Computed values

According to PBEsol, Ag2AlF5 in Immm has an average electron effective mass of 0.54 m₀.
According to rVV10, a two-dimensional (2D) nanosheet of CuAsO2 in P-1 (2 ML) has an average electron effective mass of 1.17 m₀.